First-principles data

At the transition-state theory on rev-vdW-DF2//r2SCAN+rVV10 level, the reaction Ru(tmm)(CO)3 → Ru(tmm)(CO)2* + CO (Ru(tmm)(CO)3 = tricarbonyl(trimethylenemethane)ruthenium) on NH-functionalized TiN(111) with all sites of the next N plane taken by NH (supercell area 0.93 nm², p_gas = 10 Pa) (remark: this method missed its lab check on sticking probabilities; a product has no bond to the surface, and might desorb) shows a log10 of the reverse rate constant in s⁻¹ (250 °C) of 9.3.
According to transition-state theory on r2SCAN+rVV10, the reaction Ru(tmm)(CO)3 → Ru(tmm)(CO)2* + CO* (Ru(tmm)(CO)3 = tricarbonyl(trimethylenemethane)ruthenium) at a full inhibitor layer of butanethiol (bound by BuSH → C4H9S* + ½ H2; 5.9 per nm²) on clean Cu(100) (supercell area 1.01 nm², p_gas = 10 Pa) (remark: not checked against measurements; a higher saddle may lie on the way; a product has no bond to the surface, and might desorb; a surface atom is drawn up, over an unknown barrier; an unconfirmed saddle; with estimated vibrations) has a log10 of the reverse rate constant in s⁻¹ (250 °C) of 8.2.
According to transition-state theory on optB88-vdW//r2SCAN+rVV10, the reaction C6H18NSi2* + H2 → SiMe3(NHSiMe3) + H* at a full inhibitor layer of hexamethyldisilazane (bound by SiMe3(NHSiMe3) → Si2C6H18N* + ½ H2; 1.9 per nm²) on clean Ru(0001) (supercell area 1.57 nm², p_gas = 10 Pa) (remark: r2SCAN+rVV10 missed its lab check on layers' densities and losses; a barrierless path may exist; a higher saddle may lie on the way) has a log10 of the reverse rate constant in s⁻¹ (250 °C) of 5.4 and a log10 of the reaction probability per collision (250 °C) of -4.9.
At the transition-state theory on optB88-vdW//r2SCAN+rVV10 level, the reaction [C4H7O]* + MoF6 → F* + [C4H7O]MoF5* at a full inhibitor layer of butanal (bound by butanal → C4H7O* + ½ H2; 4.0 per nm²) on clean W(110) (supercell area 1.48 nm², p_gas = 10 Pa) (remark: not checked against measurements; from a constrained structure, not a true saddle; the top may be a constrained point on the way into the layer; with estimated vibrations) shows a log10 of the reverse rate constant in s⁻¹ (400 °C) of 5.8.
At the transition-state theory on optB88-vdW//r2SCAN+rVV10 level, the reaction [C4H9S]* + HfCl4 → Cl* + [C4H9S]HfCl3* at a full inhibitor layer of butanethiol (bound by BuSH + OH* → C4H9S* + H2O; 3.8 per nm²) on hydroxylated monoclinic HfO2(-111), with 2.3 terminal OH and 2.3 bridging OH per nm² (1.31 nm² cell, gas at 10 Pa) (remark: not checked against measurements; from a constrained structure, not a true saddle; in the adsorbed product the ligand only bridges to the surface; the top may be a constrained point on the way into the layer; the top of the way in, as none of the reaction's own was located; with estimated vibrations) shows a log10 of the reverse rate constant in s⁻¹ (250 °C) of 2.4.
According to transition-state theory on optB88-vdW//r2SCAN+rVV10, the reaction Mo(CO)6 → Mo(CO)5* + CO* at a full inhibitor layer of butanethiol (bound by BuSH → C4H9S* + ½ H2; 5.9 per nm²) on clean Mo(110) (supercell area 1.54 nm², p_gas = 10 Pa) (remark: not checked against measurements; a higher saddle may lie on the way; from a constrained structure, not a true saddle; other bonds change too; the inhibitors move aside, over an unknown barrier; the top is only an upper limit; the top may be a constrained point on the way into the layer; with estimated vibrations) has a log10 of the reverse rate constant in s⁻¹ (250 °C) of -8.6.